Calculated properties

HSE run on L12 TiPt3 [Pm-3m], Zr_{Pt}, 8.33% Zr doping finished: N(E) within ~0.4 eV of EF = 0.516 states/eV per atom
vdW-DF3-opt2 run on Sc3BiTe2 [Immm] finished: calculated VBM–CBM gap = 0.00 eV
r²SCAN run on orthorhombic Cu4In3Sn [Pmm2], Hg_{In} (site 2 of 3), 1-in-12 replacement finished: N(E) within ~0.4 eV of EF = 0.299 states/eV per atom
r²SCAN run on tetragonal Ca2NiN2 [I4/mmm], Pd_{Ni}, 1-in-6 replacement finished: lattice constant a = 3.558 angstrom, length of lattice vector c = 12.16 angstrom, ⟨d⟩ from the doped site to its 2 NNs = 1.917 angstrom, relative change in volume per atom = 0.744 %
GGA-PBEsol run on Ca2AgCu2 [C2/c] finished: N(E) within ~0.2 eV of EF = 0.442 states/eV per atom, Hill shear modulus = 19.98 GPa, polycrystalline Young's modulus (Hill) = 53.45 GPa, Poisson's ratio (Hill) = 0.338, longitudinal wave speed cL in a polycrystal = 4.001 km/s, transverse elastic wave velocity in the polycrystal = 1.981 km/s
r²SCAN run on monoclinic CsKNaI3 [C2/m] finished: mh* (harmonic average over directions) = 1.289 m_0, ΔH_mix relative to CsK2I3 (P-3m1) and CsNa2I3 (P-3m1) = 11.14 meV per atom
GGA-PBEsol run on orthorhombic AlBN2 [C222], Si_{B}, 12.5% silicon-substituted, +3% equibiaxial strain in (110) ∥ cubic {100} finished: lattice constant a = 3.914 angstrom, lattice parameter b = 4.068 angstrom, length of lattice vector c = 8.470 angstrom, ⟨d⟩ from the doped site to its 4 NNs = 1.773 angstrom, relative change in volume per atom = 1.847 %
WC run on hexagonal Mo2Ru3Ni [P-6m2], W_{Mo}, 25% W doping finished: N(E) within ~0.4 eV of EF = 1.171 states/eV per atom
AM05 run on tetragonal zinc titanium nitride [I-42d], Zn_{Ti}⁰, 40 atoms per supercell finished: calculated largest Eg near the Fermi energy = 1.865 eV, calculated energy gap between occupied and unoccupied states = 0.000 eV
GGA-PBEsol run on YTlSeTe [P-6m2], (11-20) surface, 6.3 Å film finished: IP = 4.38 eV
rVV10 run on VMo2TaS8 [P-6m2], neutral S vacancy (site 4 of 4), 36-atom cell finished: N(E) within ~0.4 eV of EF = 0.356 states/eV per atom, spin polarization near EF = 6.61 %, total magnetization of the cell = 1.476 μB, highest spin magnetic moment among all atomic sites = 0.421 μB
HSE06+D3 run on monoclinic ordered SnS0.5Se1.5 [Cm], atomically thin sheet, 1-layer slab finished: calculated VBM–CBM gap = 1.63 eV
GGA-PBEsol run on monoclinic ordered AlAs0.6Sb0.4 [Cm] finished: volume = 25.3 A^3/atom
r²SCAN run on orthorhombic Ru3NiAl6 [Amm2], Vac_{Al}⁰ (site 2 of 6), 30 atoms per supercell finished: mean outward relaxation of the nearest neighbours around the defect = -0.046 angstrom, displacement d_max of the most displaced host atom = 0.166 angstrom
GGA-PBEsol run on trigonal Sc3CuAg2Se6 [P-31m] finished: calculated VBM–CBM gap = 0.23 eV
EAM (force field) run on rhombohedral iron [R-3m], (0001) surface, 13.5 Å thin film finished: surface energy γ = 1.42 J/m2; vs experiment: Fe (δ, Im-3m): mean surface energy = 2.08 J/m² (at the melting point)
r2SCAN+rVV10 run on monoclinic RuCoNi [C2/m] (remark: doubtful: it includes the strain energy of another functional's geometry) finished: ΔHf = 0.17 eV/atom
GGA-PBEsol run on orthorhombic MgFeCr4O8 [Imm2], Fe_{Cr}⁰ (site 2 of 2), relative to the pure elements, supercell of 28 atoms finished: energy of formation = 1.76 eV
r²SCAN run on hexagonal Mg2RuSn [P63/mmc], Mg_{Ru}⁰, relative to the pure elements, supercell of 32 atoms finished: energy of formation = 0.77 eV
mTASK run on Hf2FePtSb2 [I-42d] finished: calculated direct band gap = 1.592 eV
mBEEF run on Li2SO4 [Cmcm], neutral Li-on-S antisite, 42-atom cell, from the pure elements (remark: doubtful: it includes the strain energy of another functional's geometry) finished: energy of formation = 10.15 eV
HSE run on orthorhombic ordered Ge0.25Si0.75 [Pmmn], (0 0 1) surface, 5.5 Å slab, dangling bonds saturated with H finished: nucleus-to-nucleus film thickness excluding hydrogen atoms = 4.080 angstrom, d_min (non-H atoms only) = 2.343 angstrom
AM05 run on In6AlP7 [Cm], neutral P vacancy (site 4 of 4), 28-atom cell, from the pure elements (remark: doubtful: it includes the strain energy of another functional's geometry) finished: energy of formation = 3.12 eV
MACE-MPA-0 (machine-learned potential) run on tetragonal BaLaO2I [I4mm] finished: Hill shear modulus = 12.22 GPa, polycrystalline Young's modulus (Hill) = 32.91 GPa, single-crystal elastic constant C11 = 86.20 GPa, single-crystal elastic constant C12 = 19.15 GPa, single-crystal elastic constant C13 = 15.16 GPa, single-crystal elastic constant C33 = 57.37 GPa
MS1 run on BaGeAs, thin film exposing the (11-20) face, ca. 9 Å thick, outermost arsenic exchanged for phosphorus finished: N(E) within ~0.2 eV of EF = 0.356 states/eV per atom
HSE run on monoclinic In2Al3P2As3 [C2], (1 0 0) surface, 4.5 Å thin film finished: surface energy γ = 1.17 J/m2
LDA run on chalcopyrite CuBS2, Pb_{Cu}, 10% Pb doping (remark: doubtful) finished: total magnetization of the cell = 0.001 μB, highest spin magnetic moment among all atomic sites = 0.000 μB
r2SCAN+SOC run on orthorhombic SrIrIn6 [Pmma], Sr_{In}⁰ (site 1 of 5), 32 atoms per supercell finished: N(E) within ~0.4 eV of EF = 0.310 states/eV per atom
HISS run on palladium selenite, atomically thin sheet finished: EA = 3.43 eV
HISS run on rhombohedral Ba2Pd6GaAs [R-3m], (10-10) surface, 7.6 Å thin film (remark: doubtful: it includes the strain energy of another functional's geometry) finished: surface energy γ = 0.93 J/m2
SG4 run on hexagonal In3Ga4Ge2 [P-62m], (10-10) surface, 6.3 Å thin film finished: N(E) within ~0.2 eV of EF = 0.368 states/eV per atom
HSE12s run on tetragonal YHfGe [P4/nmm], Y_{Hf}⁰, 24 atoms per supercell finished: N(E) within ~0.4 eV of EF = 0.583 states/eV per atom